DFT results

* H_i close to the Ge(111)–GeO2 boundary, distance to interface 1 = 1.5 Å, in a-GeO2, CN(O) = 1 at q = +1, CN(O) = 1 at q = -1: HSE (remark: one site in one model; the H stays a proton, with its electrons on the stack's own atoms; this method missed its lab check) 0/-1 CTL referenced to the VBM of amorphous GeO2 3.95 eV, depth of the (0/-1) defect level below the conduction band edge of amorphous GeO2 1.23 eV